Computed values

1. Mn4O3F4 (space group Fdd2): r2SCAN+U magnetic moment per atom 0.00 Bohr magnetons per atom
2. Ag3La3As4 (space group R-3m): r2SCAN+rVV10 magnetic moment per atom 0.00 Bohr magnetons per atom
3. CuSr3Li2P3 (space group P-62m): r2SCAN+rVV10 magnetic moment per atom 0.00 Bohr magnetons per atom
4. GaPd4 (space group I4/m): PBE magnetic moment per atom 0.00 Bohr magnetons per atom
5. Hg3AsTeBr (space group P3): r2SCAN+rVV10 magnetic moment per atom 0.00 Bohr magnetons per atom
6. NiV2O6 (nickel metavanadate) (space group P-3): r2SCAN magnetic moment per atom 0.00 Bohr magnetons per atom
7. Fe2Pa3 (space group R-3): r2SCAN magnetic moment per atom 0.00 Bohr magnetons per atom
8. LaMo4C4 (space group I4/m): r2SCAN magnetic moment per atom 0.00 Bohr magnetons per atom